First-principles data

Within LDA, TiGe in Cmmm (remark: without LO-TO splitting) is found to have a highest Γ-point phonon frequency of 299 cm^-1.

Mn2IrO4 in P2/m was studied in r2SCAN, where its ΔHf equals -1.36 eV/atom.

Within PET-MAD-S 1.6 (machine-learned potential), ZnGa2Po4 in Fmm2 is found to have a ΔE vs. I-4 order of 2.235 meV per atom.

CaSnTeO6 in P312 was studied in PBEsol, where its wavenumber of the lowest-lying optical phonon at the Brillouin zone centre (negative if imaginary) equals 123.2 cm^-1, its one-third of the trace of the high-frequency dielectric tensor equals 3.616, its direction-averaged n(0) equals 1.902 and its refractive index difference ne − no equals -0.185.